Calculations on the reaction RuCp2 → C10H9Ru* + H* (by C-H scission, with the H going to the surface's N; RuCp2 = bis(cyclopentadienyl)ruthenium) at a full inhibitor layer of acetylacetone (enol) (bound by Hacac → C5H7O2* + ½ H2; 3.4 per nm²), less one molecule per cell, on bare TiN(100) (1.78 nm² cell) with rev-vdW-DF2//r2SCAN+rVV10 (remark: not checked against measurements) yield a TS energy relative to separated reactants of 2.05 eV, an activation barrier from the adsorbed state of 2.53 eV, a shift of the transition-state energy by the inhibitor, inhibited less uninhibited surface, each at its best site of 1.63 eV and a reaction energy before product desorption, relative to the separated reactants of 1.67 eV.
Calculations on the reaction O-H* + Ru(acac)3 → O-Ru(acac)2* + Hacac (Ru(acac)3 = tris(acetylacetonato)ruthenium) on amorphous TiO₂ with 4.1 OH/nm² (1.46 nm² cell) with HSE06-D3(BJ)//r2SCAN+rVV10 (remark: r2SCAN+rVV10 missed its lab check on barriers; one patch of a glass that a learned potential made; the saddle covers only part of the step) yield a TS energy relative to separated reactants of -0.39 eV.
With rev-vdW-DF2//r2SCAN+rVV10, we obtain for the reaction [C4H9N]H* + Ru(EtCp)2 → [C4H9N]Ru(EtCp)* + EtCpH (Ru(EtCp)2 = bis(ethylcyclopentadienyl)ruthenium) at a full inhibitor layer of butylamine (bound by BuNH2 → C4H10N* + ½ H2; 2.5 per nm²) on clean ruthenium (0001) surface (1.57 nm² cell) (remark: not checked against measurements; an unconfirmed saddle) a TS energy relative to separated reactants of 2.08 eV and an activation barrier from the adsorbed state of 2.84 eV.
Calculations on the reaction [C2H3O2]* + MoOCl4 → Cl* + [C2H3O2]MoOCl3 at a full inhibitor layer of acetic acid (bound by AcOH + OH* → C2H3O2* + H2O; 3.4 per nm²) on amorphous SiO₂ with 4.1 OH/nm² (1.45 nm² cell) with r2SCAN+rVV10 (remark: not checked against measurements; an unconfirmed saddle; one patch of a glass that a learned potential made; the slab has a lower form) yield a TS energy relative to separated reactants of 0.74 eV and an activation barrier from the adsorbed state of 1.75 eV.